Compound, Space group, System, Theory, Result, experimental value
intermetallic CaPd3, Pm-3m, -, r2SCAN, ΔH_f -0.5 eV per atom, -
ThAlH, Cmcm, "wavelength: 633, thickness: 10", r²SCAN+rVV10, minimum plasma energy over polarizations 2.68 eV; 633 nm reflectivity 55 %; −ε_1/ε_2 at 633 nm 0.01; lightness in CIE L*a*b* colour space 80; CIELAB red–green component -2; CIELAB b* -3, -
intermetallic YNb4TcRu4, P4/m, -, linear response in r²SCAN, λ 0.75, -
YGa2Si2, P-3m1, -, "phonons alone in PBEsol, at 300 K", 300 K mean free path of conduction electrons 12.9 nm, -
alpha-B2O3, P3121, -, "r²SCAN, of the electrons alone, at long wavelengths", optical anisotropy Δn 0.023; refractive index 1.656, "size of the birefringence 0.033 (hexagonal), refractive index 1.648 (hexagonal, at 589 nm, only one index listed)"
barium tin nitride BaSnN2, R-3m, -, r2SCAN, ΔH_f -0.2 eV per atom, -
half-Heusler LiZnAs, F-43m, -, HSE06, magnetization M 0.0 μB/atom, -
lithium zinc boride Li2ZnB2, R-3m, -, PBEsol with the coupling to phonons, linear specific heat coefficient 6.59 mJ/(mol K²), -
BaVO6P, C2, -, r2SCAN, calculated smallest valence-to-conduction band separation at the same k-point 2.99 eV, -
sodium palladium silicide NaPd2Si2, I4/mmm, -, PBEsol, ΔH_f -0.5 eV per atom, -
KP2N3F2, Pmn21, -, HSE06, calculated band-gap energy 6.3 eV, -
rhodium telluride Rh3Te4, C2/m, -, r²SCAN+rVV10, bulk modulus (K) 112 GPa; G-modulus 45 GPa; Young's modulus (Y) 120 GPa, -
CaSCNCl, Pnma, -, r²SCAN+rVV10, static dielectric constant 8, -
TaCsB2O6, Cm, -, HSE06, calculated smallest valence-to-conduction band separation at the same k-point 5.34 eV, -
lithium nickel phosphide LiNi2P2, I4/mmm, -, r2SCAN, "ρ_ph(300 K) along the best-conducting direction (r2SCAN) 18.59 micro-ohm cm; resistivity ratio of the least conductive to the most conductive direction at the r2SCAN level 1.2; ρ_ph(77 K) from Ziman's resistivity formula 2.74 micro-ohm cm; phonon-limited temperature coefficient of resistivity α (r2SCAN, 300 K) 0.385 % per K; r2SCAN Drude scattering time τ at 300 K 11.4 fs; Drude plasma frequency calculated with r2SCAN 4.52 eV", -
CuGaSnSe4, I-4, -, r2SCAN, effective mass of electrons 0.16 mₑ, -
rubidium silver vanadium oxide RbAg2VO4, I-42m, -, r2SCAN, theoretical density 5.46 g/cc; E_coh 4.45 eV per atom, -
yttrium fluoride, R-3c, -, r2SCAN, ΔH_f -4.4 eV per atom, YF3 (Pnma): formation enthalpy -1718.8 kJ/mol (298 K)
Cs2VOF5, I4mm, -, PBEsol, theoretical density 3.98 g/cc, -
barium zinc aluminum silicide BaZnAl2Si, I4mm, -, r2SCAN, theoretical density 4.39 g/cc; E_hull (compound itself excluded from the hull) 4 meV per atom; E_coh 3.40 eV per atom; DOS at the Fermi level 0.27 per eV per atom, -
rubidium cadmium oxide Rb2Cd2O3, P21/c, -, r2SCAN, ΔH_f -1.3 eV per atom, -
Lu2CN2Cl4, C2/m, -, r²SCAN+D4, static dielectric constant 6, -
sodium indium telluride NaInTe2, I-42d, -, r²SCAN+rVV10, orientation-averaged dn/dp 44.12 10⁻³ per GPa; highest AO figure of merit for longitudinal acoustic waves 71.61 10⁻¹⁵ s³/kg; highest value of the Brillouin figure n⁷p²/(ρv) 676.6 10⁻⁹ m² s/kg, -
ordered SiI0.5Br0.5, P3m1, -, r²SCAN+rVV10, magnetization M 0.0 μB/atom, -